{"formula": "Hf4O", "sg": "Pm-3m", "case": "Ti substituting for Hf (14-fold site), 1 in 32", "xc": "r²SCAN+D3(BJ)+SOC", "remark": "doubtful: it includes the strain energy of another functional's geometry", "energy of substitution [eV]": 0.09}
{"formula": "La2MnIr4As3", "sg": "C222", "case": "Pb substituting for As (4-fold site), 1 in 9", "xc": "r2SCAN meta-GGA", "remark": "not the ground state", "energy of substitution [eV]": 1.62}